First-principles data

formula & space group & system & functional & result \\
\hline
2H-WSe2 & P63/mmc & Cl on Se's site next to N on Se's site, 2H polytype, at the measured lattice, charge 0, C3v symmetry & hybrid DFT (HSE06) & average N–W bond length over 3 bonds to the defect N 1.988 Å; average Cl–W bond length over 3 bonds to the defect Cl 2.525 Å \\
tungstenite (tungsten(IV) sulfide) & P6$_3$/mmc, #194 & N substitutional on S paired with a N substitutional on S (N$_{S}$–N$_{S}$), 2H polytype, lattice fixed to experiment, defect charge 0, point group Cs & hybrid DFT (HSE06) & average N–W distance over 3 neighbors for the second of the defect's two N atoms 2.003 Å; mean N–W distance (one N of the defect pair to 3 W neighbours) 2.003 Å \\